PBE0-D3(BJ)//ωB97X-D3(BJ) gives the gas-phase dissociative ionization e⁻ + Zr(NMe2)3(OSiH3) → Zr(NMe2)3 + SiH3O⁺ (rearranged) + 2 e⁻ (remark: not checked against measurements) a thermochemical threshold E$_{th}$(0 K) of 11.96 eV.

CCSD(T)//ωB97X-D3(BJ) predicts that the gas-phase ion-pair formation e⁻ + La(NH2)(OEt)2 → La(NH2)(OEt)⁺ + OEt⁻ + e⁻ (remark: not checked against measurements) has a thermochemical threshold E$_{th}$(0 K) of 7.85 eV.